First-principles data

We ran DFT-r2SCAN on orthorhombic InPt3Sn5 in Imm2 and found that its magnetic moment per atom is 0.00 Bohr magnetons per atom.